{"compound": "Mg2Si2AsP3", "space_group": "C2, no. 5", "system": "v_{Mg}", "method": "r2SCAN with HSE06 band edges", "no. of unpaired electrons for defect charge -1": 1, "no. of unpaired electrons for defect charge -2": 0.00}